Simulation summary

| formula | case | theory | boron-11 quadrupole coupling constant (QCC) [MHz] | EFG asymmetry parameter η | Voronoi spin population of the atom [electrons] | integrated s spin density inside the atomic PAW sphere [electrons] | atomic p spin population ρ_p (PAW sphere) [electrons] |
|---|---|---|---|---|---|---|---|
| c-BN | Fe incorporated on the B sublattice (Fe_{B}), charge 0, spin 5/2, about Td symmetry, nucleus: B with 4 N at 1.53 to 1.58 Å, 2.61 Å from the atom with the most spin, mean of 12 alike | HSE06 | 0.26 | 0.75 | 0.012 | 0.002 | 0.003 |